Simulation summary

Within r2SCAN+rVV10, atomic O on unsupported 1L MoSe2 (0.66/nm² coverage) is found to have a shortest O(adsorbate)-Mo(surface) bond length of 1.98 angstrom.

Within LAK + defect scattering theory, a hydrogen interstitial defect in CoSi [P2_13, no. 198] (remark: not checked against measurements; only the initial slope, as a whole at.% may add far less; may not be converged with the cell's size) is found to have a residual resistivity per atomic percent in the dilute limit of 54.8 μΩ cm per at.%.

A substitutional aluminum impurity at the germanium site in alpha-quartz GeO2 [P3_121, no. 152] (lowest formation energy configuration for each q) was studied in DD-r2SCAN (remark: the supercell may bias an open shell's anisotropy; not checked against measurements), where its algebraically smallest eigenvalue of P_ij, the elastic dipole tensor, in the +1 charge state with E_F at the valence-band edge (positive if the crystal expands) equals -0.5 eV, its middle of the three eigenvalues of the elastic dipole P, charge state q = +1, Fermi level pinned at the VBM, P > 0 for expansion equals 0.7 eV and its elastic dipole tensor, max. principal value (q = +1, E_F at VBM, > 0 for expansion) equals 2.6 eV.

gaseous Si(CF3)3 (name: tris(trifluoromethyl)silicon) was studied in B2GP-PLYP-D3(BJ)//ωB97X-D3(BJ), where its adiabatic electron affinity equals 3.55 eV.

the reaction 5 TaN(s) + NH3(g) → Ta5N6(s) + 3/2 H2(g) was studied in optB88-vdW//rev-vdW-DF2 (remark: not checked against measurements), where its reaction energy (electronic) equals -0.15 eV, its free energy change of the reaction at 200 °C, 1 bar of each gas equals -0.71 eV, its free energy change of the reaction at 300 °C, 1 bar of each gas equals -0.76 eV and its free energy change of the reaction at 400 °C, 1 bar of each gas equals -0.81 eV.

Within r2SCAN+rVV10 on rescaled rev-vdW-DF2 geometries, migration of the H atom deeper into Ru at its (0001) surface (1.7 H/nm², most stable site at depth ≤ 2.15 Å → most stable site at 2.15–4.3 Å depth) is found to have an overall energy barrier without zero-point correction of 0.63 eV.

Within r2SCAN+rVV10, O-covered Rh(100) at a coverage of 10.5 O atoms/nm², starting from the clean surface (1.15 nm² surface cell) (remark: a rebuilt layer, which a real surface needn't reach; from a provisional projection; its electronic state is in doubt) is found to have a mean ICOHP for O-Rh pairs where the added O binds to 3 Rh of -3.26 eV and an average O–Rh ICOBI of added O atoms coordinated to 3 Rh of 0.45.

Within harmonic transition-state theory on RPBE//rev-vdW-DF2, the decomposition of chemisorbed or physisorbed IrH(PF3) to surface-bound Ir(PF3) and H on Al/Ir-terminated IrAl(110) is found to have a log₁₀ of the forward rate constant k_f (s⁻¹) at 200 °C of 9.6, a log₁₀ of the forward rate constant k_f (s⁻¹) at 300 °C of 10.3, a log₁₀ of the forward rate constant k_f (s⁻¹) at 400 °C of 10.8 and a log10 of the reverse rate coefficient in s⁻¹ per surface site at 300 °C, for unit coverages of the reacting species of 11.0.

Within r2SCAN-D4//ωB97X-D3(BJ), electron-attachment-induced dissociation of gaseous TeBr into Br⁻ and a neutral tellurium atom (remark: not checked against measurements) is found to have a thermochemical threshold E_th(0 K) of -0.99 eV.

Within LAK on r2SCAN geometries, an H atom (neighbours Zn at 1.62 Å (which has 3 O), Zn at 1.84 Å (4 O); nearest O at 2.38 and 2.72 Å) at an O vacancy holding two H (charge 0; as two H on metals; the missing O was bonded to 2 In, 1 Ga and 1 Zn; nearest metals In at 2.1 Å, In at 2.1 Å, Ga at 2.3 Å, Zn at 2.8 Å and Ga at 3.3 Å) in amorphous In-Ga-Zn-O (In:Ga:Zn = 3:1:2) (remark: such values missed their lab check, which had only other elements; a learned potential made the glass; includes a lasting rearrangement of the glass) is found to have a ²H quadrupole coupling constant C_Q of 0.055 MHz and a η (EFG) of 0.37.

Within ωB97M-V/SMD//B3LYP-D4 with no outer waters, the [Ru(C2O4)(OH)(H2O)3] species in an aqueous medium (octahedral, doublet, ligand bound by 2 carboxyl O; ligand, in any protonation state: oxalate) is found to have a partial charge on Ru from IAO population analysis of 1.33 e, an intrinsic atomic orbital charge on the oxalate ligand of -1.39 e, an OH ligand charge (IAO) of -0.49 e, a ⟨q_IAO⟩ of the H₂O ligands of 0.18 e, a q_IAO(most positive H) of 0.445 e and a spin population on Ru of 0.87.

A carbon interstitial defect in β-Si3N4 (charge +1, spin 1/2, about C1 symmetry, nucleus: Si with 4 N at 1.70 to 1.74 Å, 2.42 Å from the atom with the most spin) was studied in r2SCAN on HSE06 geometries (remark: the isotropic part lacks core polarization), where its ²⁹Si a_iso equals -65.5 MHz and its anisotropic HF interaction constant b for ²⁹Si (defined by A∥ = a + 2b) equals -3.62 MHz.

Within CCSD(T)//ωB97X-D3(BJ), F atom loss from gaseous CF3CH2OH to form CF2CH2OH (parent molecule: 2,2,2-trifluoroethanol) (remark: not checked against measurements) is found to have an energy required to break the bond at T = 0 K of 5.44 eV.

InP (F-43m) at a substitutional Bi doping level of 3.1×10²⁰ cm⁻³ (P-site dopant fraction x = 1.56%) (periodically repeated neutral impurity, at the pure host's r2SCAN+rVV10 lattice constants, SOC not included) was studied in LAK on r2SCAN geometries (remark: not checked against measurements), where its dopant-induced VB edge shift (host-core reference) equals 0.110 eV, its fraction of spectral weight preserved at the valence band edge equals 76 %, its projection of the VBM state onto Bi equals 12 %, its ΔE_C on doping (host-core aligned) equals 0.005 eV, its spectral weight P_Km(k) of the conduction band edge state equals 99 % and its Bi-projected weight of the conduction-band edge equals 0.5 %.

the gas-phase reaction Ca(NEt2)2 → CaH(NEt2) + EtN=CHMe was studied in r2SCAN-D4//PBE0-D3(BJ) (remark: not checked against measurements), where its enthalpy of reaction at 298 K equals 164.5 kJ mol⁻¹.

Within ωB97M-V/SMD//B3LYP-D4, Si-Cl scission by OH⁻ (aq., SiH2(SiH3)-Cl cluster for post-halogen-etch Si) (3 additional explicit water molecules, 1 M etchant, direct pathway without adduct formation) (remark: this method missed its lab check; the change with temperature is unreliable; rough, as its top isn't a saddle) is found to have a maximum Gibbs energy rise from the reactants or any minimum to a later transition state at 80 °C of 37.4 kJ mol⁻¹ and a lg(k/s⁻¹) per bond from Eyring theory at 80 °C and c(etchant) = 1 mol/L of 7.3.